With PBE, we obtain for a (100) slab of ordered Hf₀.₅Zr₀.₅N (Pmmn) (6.3 Å film) a work function of 3.7 eV.
With PBE+U+D3, we obtain for a sheet of SnCuO2 (P4mm) (1 layer) (remark: doubtful) a work function of 4.9 eV.